Co1 Ni1 Zr2 [Fm-3m, cubic], elements: metals | r²SCAN | energy of the cheapest swap of two unlike atoms -0.09 eV
Ta2CAs [P63/mmc], (0001) surface | the study of adsorption in the RPA (on RPBE's orbitals and structures) | energy of CO on one atom less that at its best other site, in the RPA 0.19 eV